First-principles data

Q: What does DFT (r2SCAN) give for a (20-21) slab of Ca2PdGe3 in P6/mmm, #191?
A: The workfunction is 3.81 eV.

Q: What does r²SCAN+rVV10 give for a (0 0 1) slab of Ba3Pb2S7 in P21/c, #14?
A: The surface energy σ is 0.40 J/m^2.